According to the study of adsorption in HSE06 (starting from r2SCAN's structures), the (0001) surface of palladium copper germanide (PdCu47Ge6) [No. 174] has a HSE06 ΔE_ads(H) of -0.30 eV, a CO adsorption energy (HSE06) of -0.61 eV and a HSE06 adsorption energy of H relative to that of CO of 0.31 eV. According to the study of adsorption in HSE06 (starting from r2SCAN's structures), the (0001) surface of Ti3Al25 [R-3m] has a HSE06 ΔE_ads(H) of 0.28 eV, a HSE06 ΔE_ads(N) of -1.25 eV and a HSE06 adsorption energy difference ΔE_H* − ΔE_N* of 1.53 eV. At the the study of adsorption in HSE06 (starting from r2SCAN+rVV10's structures) level, the (011) KRb2SSe3V surface [No. 62] (slab: large) shows a HSE06 ΔE_ads(H) of 0.11 eV. At the the study of adsorption in HSE06 (starting from r2SCAN's structures) level, the (110) surface of Y3FeO6 [Cmc21] (slab: large) shows a HSE06 ΔE_ads(H) of -0.27 eV. According to the study of adsorption in HSE06 (starting from r2SCAN's structures), the (01-12) surface of scandium niobium carbide (ScNb2C3) [No. 164] has a HSE06 ΔE_ads(H) of -0.80 eV. At the the study of adsorption in HSE06 (starting from r2SCAN's structures) level, the (10-10) surface of titanium phosphide (TiP) [No. 194] shows a HSE06 ΔE_ads(H) of -0.47 eV, a CO adsorption energy (HSE06) of -0.89 eV and a HSE06 adsorption energy of H relative to that of CO of 0.42 eV. According to the study of adsorption in HSE06 (starting from r2SCAN's structures), the (20-1) surface of cerium titanium oxide (CeTi2O6) [No. 12] has a HSE06 ΔE_ads(H) of -1.30 eV. At the the study of adsorption in HSE06 (starting from r2SCAN+rVV10's structures) level, the (100) surface of rhodium iridium sulfide (RhIr2S4) [No. 12] shows a HSE06 ΔE_ads(H) of -1.08 eV, a HSE06 ΔE_ads(S) of -0.88 eV and a HSE06 adsorption energy difference ΔE_H* − ΔE_S* of -0.20 eV.